According to r2SCAN with HSE06 band edges, Cu on the Hg site in AlHg₂CuS₄ (space group I4̄, No. 82) (2b (0, 0, 0.5)) (remark: further charges may be stable) has an acceptor level (0/-1) above Ev of 0.50 eV and an acceptor level (0/-1) below Ec of 0.84 eV.
At the HSE level, Er on Ta's site in B-Ta2O5 (space group C2/c) (remark: further charges may be stable; 4f levels left out) shows an acceptor level (0/-1) above Ev of 1.10 eV, an acceptor level (0/-1) below Ec of 3.60 eV, a double acceptor level (-1/-2) above Ev of 1.13 eV and a double acceptor level (-1/-2) below Ec of 3.57 eV.
According to HSE, Sn on Cd's site in BeCdSn2As4 (space group I-4) (remark: further charges may be stable) has a double donor level (+2/+1) above Ev of 0.81 eV, a double donor level (+2/+1) below Ec of 0.02 eV, a donor level (+1/0) above Ev of 0.83 eV and a donor level (+1/0) below Ec of 0.00 eV.
According to r2SCAN with HSE06 band edges, P on the Al site in Al₂GaP₃ (space group Cc, No. 9) (site at 0.5 0.08 0.5, multiplicity 4, Wyckoff letter a) has a double donor level (+2/+1) above Ev of 1.26 eV, a double donor level (+2/+1) below Ec of 1.03 eV, a donor level (+1/0) above Ev of 1.51 eV, a donor level (+1/0) below Ec of 0.78 eV, an acceptor level (0/-1) above Ev of 2.19 eV and an acceptor level (0/-1) below Ec of 0.10 eV.
According to DD-RSH-CAM, As vacancy in CdGaAsS (space group R3m) (remark: further charges may be stable) has a transition level (+3/+1) above Ev of 0.62 eV, a transition level (+3/+1) below Ec of 1.01 eV, a donor level (+1/0) above Ev of 1.19 eV, a donor level (+1/0) below Ec of 0.44 eV, an acceptor level (0/-1) above Ev of 1.44 eV and an acceptor level (0/-1) below Ec of 0.19 eV.
At the DD-RSH-CAM level, a Pd vacancy in PdDy₂BaO₅ (space group P4/mbm, No. 127) (remark: 4f levels left out) shows a transition level (0/-2) above Ev of 1.55 eV and a transition level (0/-2) below Ec of 3.58 eV.
At the HSE level, La on the Ba site in TiBaO₃ (space group Amm2, No. 38) (remark: further charges may be stable; By its imaginary polar vibration the perfect crystal would distort at 0 K, and these numbers are for the undistorted form) shows a donor level (+1/0) above Ev of 3.54 eV and a donor level (+1/0) below Ec of 0.38 eV.
At the r2SCAN with HSE06 band edges level, the H interstitial in IrSbS (space group Pbca, No. 61) shows a transition level (+1/-1) above Ev of 1.68 eV and a transition level (+1/-1) below Ec of 0.41 eV.